{"formula": "Zn2V3O8", "sg": "P63mc", "xc": "r2SCAN+U", "rigidity modulus [GPa]": 58, "Young's modulus [GPa]": 155}
{"formula": "YMgIn", "sg": "P6₃/mmc", "xc": "r²SCAN", "rigidity modulus [GPa]": 32, "Young's modulus [GPa]": 81}
{"formula": "lead diselenide (PbSe₂)", "sg": "I4/mcm", "xc": "r2SCAN+rVV10", "rigidity modulus [GPa]": 22, "Young's modulus [GPa]": 59}
{"formula": "Ta₂Ni₃S₈", "sg": "Pbam", "xc": "r2SCAN+rVV10", "rigidity modulus [GPa]": 34, "Young's modulus [GPa]": 80}
{"formula": "SiTeS", "sg": "P2₁/c", "xc": "r²SCAN", "rigidity modulus [GPa]": 5, "Young's modulus [GPa]": 12}
{"formula": "CaTiPd₆", "sg": "P4/mmm", "xc": "r²SCAN", "rigidity modulus [GPa]": 51, "Young's modulus [GPa]": 135}
{"formula": "MgGa₂SnN₄", "sg": "Pmn2₁", "xc": "r²SCAN", "rigidity modulus [GPa]": 85, "Young's modulus [GPa]": 217}
{"formula": "Nb4NiBi2", "sg": "I4/mcm", "xc": "r²SCAN", "rigidity modulus [GPa]": 56, "Young's modulus [GPa]": 144}
{"formula": "Sb₂TeCl", "sg": "R-3m", "xc": "r2SCAN+rVV10", "rigidity modulus [GPa]": 13, "Young's modulus [GPa]": 33}
{"formula": "La2Ga2Se", "sg": "R-3m", "xc": "r2SCAN+D4", "rigidity modulus [GPa]": 50, "Young's modulus [GPa]": 121}
{"formula": "SrAg₂O₂", "sg": "I4₁/amd", "xc": "r²SCAN", "rigidity modulus [GPa]": 21, "Young's modulus [GPa]": 58}
{"formula": "hexagonal zirconium monophosphide", "sg": "P6₃/mmc", "xc": "r²SCAN", "rigidity modulus [GPa]": 86, "Young's modulus [GPa]": 214}
{"formula": "Nb₃Mo₂", "sg": "I4/mmm", "xc": "r2SCAN+rVV10", "rigidity modulus [GPa]": 67, "Young's modulus [GPa]": 182}
{"formula": "BiSbSeBr", "sg": "R-3m", "xc": "r²SCAN", "rigidity modulus [GPa]": 9, "Young's modulus [GPa]": 23}
{"formula": "Li₂Cr(CO₃)(PO₄)", "sg": "P2₁", "xc": "r2SCAN+U", "rigidity modulus [GPa]": 39, "Young's modulus [GPa]": 102}
{"formula": "Y₅ZrN₆", "sg": "C2/m", "xc": "r²SCAN", "rigidity modulus [GPa]": 137.3, "Young's modulus [GPa]": 330}